Computed values

Within MACE-MPA-0 (machine-learned potential), Cd2BaO3 (space group P-3m1) is found to have an elastic stiffness constant C44 of 32.15 GPa, a νH of 0.367, a polycrystalline P-wave velocity of 4.330 km s⁻¹, a polycrystalline transverse sound velocity of 1.985 km s⁻¹ and a Debye temperature from elastic constants of 264.3 K.

Within SevenNet-l3i5 (machine-learned potential), TiZrSr2N4 (space group P4mm) is found to have an elastic stiffness constant C44 of 44.88 GPa and a νH of 0.348.

Zn2Ru (space group P4/mmm) was studied in MACE-MPA-0 (machine-learned potential), where its elastic stiffness constant C44 equals 70.31 GPa, its νH equals 0.345, its polycrystalline P-wave velocity equals 4.627 km s⁻¹, its polycrystalline transverse sound velocity equals 2.250 km s⁻¹ and its Debye temperature from elastic constants equals 291.9 K.

Within optPBE-vdW, Ga2TeSe (space group P-6m2) is found to have an elastic stiffness constant C44 of 7.53 GPa and a νH of 0.242.

Within PET-OMat-S (machine-learned potential), BaPtGa2 (space group R-3m) is found to have an elastic stiffness constant C44 of 21.13 GPa, a νH of 0.341, a polycrystalline P-wave velocity of 3.233 km s⁻¹, a polycrystalline transverse sound velocity of 1.588 km s⁻¹ and a Debye temperature from elastic constants of 182.1 K.

Within SevenNet-0 (machine-learned potential), Cu2CaSr3 (space group P4/mmm) is found to have an elastic stiffness constant C44 of 7.50 GPa, a νH of 0.319, a polycrystalline P-wave velocity of 3.058 km s⁻¹, a polycrystalline transverse sound velocity of 1.577 km s⁻¹ and a Debye temperature from elastic constants of 163.4 K.

LaTeF (space group P4/nmm) was studied in PET-OMAD-S (machine-learned potential), where its elastic stiffness constant C44 equals 44.10 GPa, its νH equals 0.284, its polycrystalline P-wave velocity equals 3.623 km s⁻¹, its polycrystalline transverse sound velocity equals 1.991 km s⁻¹ and its Debye temperature from elastic constants equals 231.8 K.

Within SevenNet-0 (machine-learned potential), AgCuSi (space group P-6m2) (remark: doubtful: it relaxed to a cell whose proportions differ from the given one's by over 8%) is found to have an elastic stiffness constant C44 of 12.64 GPa and a νH of 0.421.

InAuMg (space group F-43m) was studied in DFT (r2SCAN), where its elastic stiffness constant C44 equals 23.67 GPa, its νH equals 0.362, its polycrystalline P-wave velocity equals 3.543 km s⁻¹, its polycrystalline transverse sound velocity equals 1.649 km s⁻¹ and its Debye temperature from elastic constants equals 196.3 K.

Within MACE-MPA-0 (machine-learned potential), Sc3Ga2N5 (space group R3m) is found to have an elastic stiffness constant C44 of 23.30 GPa, a νH of 0.358, a polycrystalline P-wave velocity of 6.316 km s⁻¹, a polycrystalline transverse sound velocity of 2.969 km s⁻¹ and a Debye temperature from elastic constants of 417.4 K.

Within SevenNet-l3i5 (machine-learned potential), RuPb2 (space group I4/mcm) is found to have an elastic stiffness constant C44 of 13.65 GPa, a highest Gamma-point phonon wavenumber of the calculated cell of 161.9 cm-1, a νH of 0.407, a polycrystalline P-wave velocity of 2.896 km s⁻¹, a polycrystalline transverse sound velocity of 1.144 km s⁻¹ and a Debye temperature from elastic constants of 136.5 K.

Ge3SnSeTe3 (space group P4/mmm) was studied in DFT (PBEsol), where its elastic stiffness constant C44 equals 22.74 GPa, its νH equals 0.215, its polycrystalline P-wave velocity equals 4.081 km s⁻¹, its polycrystalline transverse sound velocity equals 2.460 km s⁻¹ and its Debye temperature from elastic constants equals 272.4 K.

LaYAuZn (space group F-43m) was studied in DFT (PBEsol), where its elastic stiffness constant C44 equals 28.10 GPa, its ħω_p (directional average) equals 4.225 eV, its ⟨ρλ⟩ (orientational average) equals 13.98 10⁻¹⁶ Ω m², its νH equals 0.350, its polycrystalline P-wave velocity equals 3.473 km s⁻¹ and its polycrystalline transverse sound velocity equals 1.670 km s⁻¹.

Within hybrid DFT (HSE06), ScAgCuMg (space group F-43m) is found to have an elastic stiffness constant C44 of 44.24 GPa, a νH of 0.318, a polycrystalline P-wave velocity of 4.612 km s⁻¹, a polycrystalline transverse sound velocity of 2.385 km s⁻¹ and a Debye temperature from elastic constants of 303.6 K.

Within PET-OMAD-S (machine-learned potential), AlGaAs2 (space group P3m1) is found to have an elastic stiffness constant C44 of 29.49 GPa, a νH of 0.277, an empirical Vickers hardness estimate of 5.377 GPa, a polycrystalline P-wave velocity of 5.071 km s⁻¹, a polycrystalline transverse sound velocity of 2.818 km s⁻¹ and a Debye temperature from elastic constants of 329.4 K.

Within hybrid DFT (HSE06), AlYLaCd (space group F-43m) is found to have an elastic stiffness constant C44 of 51.99 GPa, a νH of 0.247, a polycrystalline P-wave velocity of 4.272 km s⁻¹, a polycrystalline transverse sound velocity of 2.477 km s⁻¹ and a Debye temperature from elastic constants of 272.4 K.

Within PET-OMat-S (machine-learned potential), AuCa2Sb (space group P4/mmm) is found to have an elastic stiffness constant C44 of 22.94 GPa, a νH of 0.265, a polycrystalline P-wave velocity of 3.449 km s⁻¹, a polycrystalline transverse sound velocity of 1.949 km s⁻¹ and a Debye temperature from elastic constants of 216.2 K.

AuRhLa2C (space group P4/mmm) was studied in PET-MAD-S 1.6 (machine-learned potential), where its elastic stiffness constant C44 equals 17.91 GPa, its νH equals 0.344, its polycrystalline P-wave velocity equals 4.090 km s⁻¹, its polycrystalline transverse sound velocity equals 1.995 km s⁻¹ and its Debye temperature from elastic constants equals 237.8 K.

Within PET-OMat-S (machine-learned potential), Zr5HfN6 (space group P4/mmm) is found to have an elastic stiffness constant C44 of 100.6 GPa, a νH of 0.271, a polycrystalline P-wave velocity of 7.056 km s⁻¹, a polycrystalline transverse sound velocity of 3.953 km s⁻¹ and a Debye temperature from elastic constants of 571.3 K.

Within PET-OMat-S (machine-learned potential), SnAuMg4 (space group I422) is found to have an elastic stiffness constant C44 of 7.86 GPa, a νH of 0.398, a polycrystalline P-wave velocity of 3.533 km s⁻¹, a polycrystalline transverse sound velocity of 1.455 km s⁻¹ and a Debye temperature from elastic constants of 173.8 K.

Within DFT (PBEsol), TlHg2AgTe4 (space group I-42m) is found to have an elastic stiffness constant C44 of 19.34 GPa, a νH of 0.355, a polycrystalline P-wave velocity of 2.829 km s⁻¹, a polycrystalline transverse sound velocity of 1.342 km s⁻¹ and a Debye temperature from elastic constants of 138.4 K.

ZnMgSi2P4 (space group I-4) was studied in PET-OMAD-S (machine-learned potential), where its elastic stiffness constant C44 equals 52.66 GPa, its νH equals 0.292, its polycrystalline P-wave velocity equals 6.886 km s⁻¹, its polycrystalline transverse sound velocity equals 3.733 km s⁻¹ and its Debye temperature from elastic constants equals 458.8 K.

Within MACE-MPA-0 (machine-learned potential), GaTaMnC (space group P-3m1) is found to have an elastic stiffness constant C44 of 107.5 GPa, a νH of 0.260, a polycrystalline P-wave velocity of 5.357 km s⁻¹, a polycrystalline transverse sound velocity of 3.053 km s⁻¹ and a Debye temperature from elastic constants of 433.4 K.

Within SevenNet-0 (machine-learned potential), Ni5CoPtMn (space group P4/mmm) is found to have an elastic stiffness constant C44 of 90.31 GPa, a νH of 0.360, a polycrystalline P-wave velocity of 5.243 km s⁻¹, a polycrystalline transverse sound velocity of 2.449 km s⁻¹ and a Debye temperature from elastic constants of 360.8 K.

Within SevenNet-0 (machine-learned potential), Pb5Mg (space group P-62m) is found to have an elastic stiffness constant C44 of 2.94 GPa, a νH of 0.455, a polycrystalline P-wave velocity of 2.119 km s⁻¹, a polycrystalline transverse sound velocity of 0.612 km s⁻¹ and a Debye temperature from elastic constants of 66.53 K.

Pt5ZrAs (space group P4/mmm) was studied in PET-OMat-S (machine-learned potential), where its elastic stiffness constant C44 equals 48.80 GPa, its νH equals 0.364, its polycrystalline P-wave velocity equals 3.970 km s⁻¹, its polycrystalline transverse sound velocity equals 1.836 km s⁻¹ and its Debye temperature from elastic constants equals 239.8 K.

Within MACE-MPA-0+D3(BJ) (machine-learned potential), Zn2SeTe (space group P3m1) is found to have an elastic stiffness constant C44 of 15.99 GPa, a νH of 0.335, a polycrystalline P-wave velocity of 3.856 km s⁻¹, a polycrystalline transverse sound velocity of 1.923 km s⁻¹ and a Debye temperature from elastic constants of 218.0 K.

Within MACE-MPA-0 (machine-learned potential), GaNi2Pd (space group P4/mmm) is found to have an elastic stiffness constant C44 of 93.94 GPa, a νH of 0.313, a polycrystalline P-wave velocity of 5.184 km s⁻¹, a polycrystalline transverse sound velocity of 2.706 km s⁻¹ and a Debye temperature from elastic constants of 385.9 K.

Within SevenNet-l3i5 (machine-learned potential), Zn2SrMgO4 (space group I-42m) is found to have an elastic stiffness constant C44 of 39.99 GPa, a νH of 0.339, a polycrystalline P-wave velocity of 5.041 km s⁻¹, a polycrystalline transverse sound velocity of 2.488 km s⁻¹ and a Debye temperature from elastic constants of 350.8 K.

Ga4Co3Fe (space group P4/mmm) was studied in MACE-MPA-0 (machine-learned potential), where its elastic stiffness constant C44 equals 104.3 GPa, its νH equals 0.303, its polycrystalline P-wave velocity equals 5.371 km s⁻¹, its polycrystalline transverse sound velocity equals 2.856 km s⁻¹ and its Debye temperature from elastic constants equals 414.4 K.

Within PET-OMat-S (machine-learned potential), TiZr4NbN6 (space group P4mm) is found to have an elastic stiffness constant C44 of 91.99 GPa, a νH of 0.283, a polycrystalline P-wave velocity of 7.625 km s⁻¹, a polycrystalline transverse sound velocity of 4.196 km s⁻¹ and a Debye temperature from elastic constants of 615.1 K.

ZnYMgCa (space group P4mm) was studied in PET-OMat-S (machine-learned potential) (remark: doubtful: it relaxed to a cell whose proportions differ from the given one's by over 8%), where its elastic stiffness constant C44 equals 29.80 GPa, its νH equals 0.255, its polycrystalline P-wave velocity equals 4.287 km s⁻¹, its polycrystalline transverse sound velocity equals 2.458 km s⁻¹ and its Debye temperature from elastic constants equals 272.7 K.